Calculated properties

compound	symmetry	system	functional	substitution energy E_sub [eV]
Sn5Ge3Si4	Pm	Bi substituting for Sn (site 5 of 5), 1 in 10	PET-OMAD-S (machine-learned potential)	0.59
La5Zn2Sn	I4/mcm	In substituting for Zn, 1 in 8	HSE06	-0.73